InNiRhY (Imm2, no. 44)
functional: r2SCAN+rVV10
density of states N(E) averaged over approximately E_F ± 0.4 eV: 0.665 states/eV per atom

Ni3PtSi2 (P4mm, no. 99)
functional: r²SCAN
ab-plane electron-phonon resistivity at 300 K: 14.52 μΩ-cm
ρ_ph(300 K) along c: 20.09 μΩ-cm
EPC constant λ: 0.161
electronic mean free path ℓ at 300 K: 17.11 nm

Pd3ZrSi2 (P6/mmm, no. 191)
functional: BEEF-vdW
remark: without LO-TO splitting
maximum zone-center phonon frequency (no LO-TO splitting): 387 1/cm

La2Ni2Al (Immm)
functional: MACE-MPA-0 (machine-learned potential)
remark: without LO-TO splitting
maximum zone-center phonon frequency (no LO-TO splitting): 256 1/cm

W4TaHf (Cmmm, no. 65)
functional: TM
E_form: 0.0 eV atom⁻¹

wurtzite CdSe (P63mc)
functional: M05-2X
calculated electronic band gap: 3.8 eV
measured: band gap 1.73 eV (wurtzite, at Γ)

Sn3SiGe4 (Amm2, no. 38), +1% biaxial (100) strain at constant perpendicular cell length
functional: GFN1-xTB (tight binding)
strain-induced change in total energy: 2.377 meV/atom
mean in-plane stress σ_∥ (positive = tensile): 1.472 GPa

Pt4Ni3Al (I4/mmm, no. 139)
functional: r²SCAN
net magnetic moment μ: 0.4 μB per atom

SnCd2Zn2Te5 (R3m)
functional: evGW0@r2SCAN
calculated lowest direct bandgap: 1.553 eV

Sn2Al3RuZr3 (P-62m, no. 189)
functional: GGA-PBEsol
softest optical mode frequency at q = 0 (negative if unstable): 98.36 1/cm
ab-plane electron-phonon resistivity at 300 K: 82.61 μΩ-cm
ρ_ph(300 K) along c: 89.00 μΩ-cm
EPC constant λ: 0.585
electronic mean free path ℓ at 300 K: 2.864 nm

InGaS2Se (Cm), +2.25% biaxial strain in the (001) plane, other dimensions held
functional: HSE
softest optical mode frequency at q = 0 (negative if unstable): 39.70 1/cm

AlInN2 (P3m1, no. 156), at 2.5 GPa
functional: ωB97X
calculated electronic band gap: 7.1 eV
measured: Al0.5In0.5N (alloy, wurtzite, P63mc): optical gap 2.56 eV (film, sputtered on sapphire, degenerate n-type 10^20-10^21 cm-3, Burstein-Moss shifted)

ZnPtCoTa (I-4m2, no. 119)
functional: vdW-DF
average volume per atom: 15 Å³ per atom

HfTiMnIr (P4mm)
functional: r2SCAN+rVV10
remark: doubtful: it includes the strain energy of another functional's geometry
E_form: -0.6 eV atom⁻¹

Ti3HfC2N2 (I4/mmm, no. 139)
functional: HISS
density of states N(E) averaged over approximately E_F ± 0.2 eV: 0.230 states/eV per atom

Ge3As4 (Fd-3m, no. 227)
functional: rev-vdW-DF2
E_form: 0.2 eV atom⁻¹